Computed values

Calculations on an O atom (neighbours Ga at 1.79 Å (which has 4 O), In at 2.05 Å (5 O), Zn at 2.09 Å (5 O)) in amorphous InGaZnO4 (defect-free, quenched sample 1, 1 eV broadening, energy scale calibrated to ZnO's measured peak) with LAK with a full core hole on r2SCAN geometries (remark: such values missed their lab check; a learned potential made the glass) yield an onset of the O K-edge absorption (where the cross-section reaches 0.25 Mb) of 531.42 eV, a centroid of the O K-edge absorption (over 528 to 548 eV) of 538.58 eV, a peak energy of the O K-edge absorption (1st of 4 peaks) of 533.8 eV, a peak energy of the O K-edge absorption (2nd of 4 peaks) of 539.2 eV, a peak energy of the O K-edge absorption (3rd of 4 peaks) of 541.0 eV and a peak energy of the O K-edge absorption (4th of 4 peaks) of 545.6 eV.
With r2SCAN with half a core hole, we obtain for the mean spectrum of 8 random O atoms in amorphous In-Ga-Zn oxide (In:Ga:Zn = 2:1:1) (defect-free, quenched sample 1, 1 eV broadening, energy scale calibrated to ZnO's measured peak) (remark: such values missed their lab check; a learned potential made the glass) an onset of the O K-edge absorption (where the cross-section reaches 0.25 Mb) of 531.57 eV, a centroid of the O K-edge absorption (over 528 to 548 eV) of 538.56 eV, a peak energy of the O K-edge absorption (1st of 2 peaks) of 534.4 eV and a peak energy of the O K-edge absorption (2nd of 2 peaks) of 537.9 eV.
With r2SCAN with a full core hole, we obtain for the mean spectrum of 8 random O atoms in amorphous In-Ga-Zn-O (In:Ga:Zn = 2:1:2) (defect-free, quenched sample 1, 1 eV broadening, energy scale calibrated to ZnO's measured peak) (remark: such values missed their lab check; a learned potential made the glass) an onset of the O K-edge absorption (where the cross-section reaches 0.25 Mb) of 531.84 eV, a centroid of the O K-edge absorption (over 528 to 548 eV) of 538.52 eV, a peak energy of the O K-edge absorption (1st of 2 peaks) of 534.5 eV and a peak energy of the O K-edge absorption (2nd of 2 peaks) of 537.8 eV.
With r2SCAN with a full core hole, we obtain for an O atom (neighbours Zn at 1.95 Å (which has 4 O), Zn at 1.97 Å (5 O), In at 2.29 Å (6 O), In at 2.52 Å (5 O)) in amorphous In-Ga-Zn-O (In:Ga:Zn = 4:2:3) (defect-free, quenched sample 4, 1 eV broadening, energy scale calibrated to ZnO's measured peak) (remark: such values missed their lab check; a learned potential made the glass) an onset of the O K-edge absorption (where the cross-section reaches 0.25 Mb) of 531.37 eV, a centroid of the O K-edge absorption (over 528 to 548 eV) of 538.10 eV, a peak energy of the O K-edge absorption (1st of 2 peaks) of 533.7 eV and a peak energy of the O K-edge absorption (2nd of 2 peaks) of 535.9 eV.
With r2SCAN with half a core hole, we obtain for an O atom (neighbours Zn at 1.91 Å (which has 4 O), Zn at 1.96 Å (4 O), Zn at 1.97 Å (4 O), Zn at 2.09 Å (5 O)) in amorphous In-Ga-Zn-O (In:Ga:Zn = 1:3:6) (defect-free, quenched sample 4, 1 eV broadening, energy scale calibrated to ZnO's measured peak) (remark: such values missed their lab check; a learned potential made the glass) an onset of the O K-edge absorption (where the cross-section reaches 0.25 Mb) of 532.03 eV, a centroid of the O K-edge absorption (over 528 to 548 eV) of 538.79 eV, a peak energy of the O K-edge absorption (1st of 2 peaks) of 536.3 eV and a peak energy of the O K-edge absorption (2nd of 2 peaks) of 541.2 eV.
Calculations on an O atom (neighbours In at 2.08 Å (which has 5 O), In at 2.11 Å (6 O), In at 2.16 Å (5 O)) in amorphous In-Ga-Zn-O (In:Ga:Zn = 3:1:1) (defect-free, quenched sample 3, 1 eV broadening, energy scale calibrated to ZnO's measured peak) with r2SCAN with a full core hole (remark: such values missed their lab check; a learned potential made the glass) yield an onset of the O K-edge absorption (where the cross-section reaches 0.25 Mb) of 531.30 eV, a centroid of the O K-edge absorption (over 528 to 548 eV) of 538.06 eV, a peak energy of the O K-edge absorption (1st of 3 peaks) of 532.8 eV, a peak energy of the O K-edge absorption (2nd of 3 peaks) of 536.8 eV and a peak energy of the O K-edge absorption (3rd of 3 peaks) of 543.8 eV.
With r2SCAN with half a core hole, we obtain for an O atom (neighbours Ga at 1.85 Å (which has 4 O), Ga at 1.86 Å (4 O), In at 2.20 Å (6 O)) in amorphous In-Ga-Zn-O (In:Ga:Zn = 5:1:3) (defect-free, quenched sample 2, 1 eV broadening, energy scale calibrated to ZnO's measured peak) (remark: such values missed their lab check; a learned potential made the glass) an onset of the O K-edge absorption (where the cross-section reaches 0.25 Mb) of 532.20 eV, a centroid of the O K-edge absorption (over 528 to 548 eV) of 538.91 eV, a peak energy of the O K-edge absorption (1st of 2 peaks) of 537.6 eV and a peak energy of the O K-edge absorption (2nd of 2 peaks) of 546.1 eV.
With r2SCAN with half a core hole, we obtain for an O atom (neighbours Ga at 1.88 Å (which has 4 O), Ga at 1.91 Å (4 O), Zn at 2.00 Å (5 O), In at 2.30 Å (5 O)) in amorphous In-Ga-Zn-O (In:Ga:Zn = 1:3:2) (defect-free, quenched sample 3, 1 eV broadening, energy scale calibrated to ZnO's measured peak) (remark: such values missed their lab check; a learned potential made the glass) an onset of the O K-edge absorption (where the cross-section reaches 0.25 Mb) of 532.81 eV, a centroid of the O K-edge absorption (over 528 to 548 eV) of 539.22 eV, a peak energy of the O K-edge absorption (1st of 2 peaks) of 534.8 eV and a peak energy of the O K-edge absorption (2nd of 2 peaks) of 538.2 eV.